Computed values

HSE06 predicts that Rh_Co in CsCl-type CoAl (1 in every 16 substituted) has a D(E) averaged from about 0.4 eV below to about 0.4 eV above EF of 0.200 states/eV per atom.

HSE06 gives neutral B_i in Ga2 Mg4 Sr1 (Cmmm) (supercell size: 42 atoms) a D(E) averaged from about 0.4 eV below to about 0.4 eV above EF of 0.331 states/eV per atom.

PBEsol predicts that neutral Va_P (4-fold site) in Ba1 Mn4 P4 Y1 (P4/mmm) (supercell size: 40 atoms) has a D(E) averaged from about 0.4 eV below to about 0.4 eV above EF of 0.695 states/eV per atom, a near-EF spin polarization of -22.06 %, a total spin moment per cell of 26.85 Bohr magnetons and a maximum local spin moment of 2.173 Bohr magnetons.

r2SCAN+SOC predicts that Al_Ga in Ga1 In1 Ir2 (P4/mmm) (1 in every 8 substituted) has a D(E) averaged from about 0.4 eV below to about 0.4 eV above EF of 0.315 states/eV per atom.

r2SCAN gives neutral Va_Pt (next to 4 Al, 4 Pd and 4 Ti) in Al2 Mn1 Pd1 Pt2 Ti2 (P-4m2) (supercell size: 32 atoms) a D(E) averaged from about 0.4 eV below to about 0.4 eV above EF of 0.426 states/eV per atom.

PBEsol gives Hf_Zr in C4 Nb1 Zr4 (I4/m) (1 in every 16 substituted) a D(E) averaged from about 0.4 eV below to about 0.4 eV above EF of 0.410 states/eV per atom.

r2SCAN+SOC gives Ir1 Mg3 Y4 (P4/mmm) a D(E) averaged from about 0.4 eV below to about 0.4 eV above EF of 0.761 states/eV per atom.

rev-vdW-DF2 predicts that Al1 Ca1 Cu1 Zn1 (R3m) has a D(E) averaged from about 0.4 eV below to about 0.4 eV above EF of 0.429 states/eV per atom.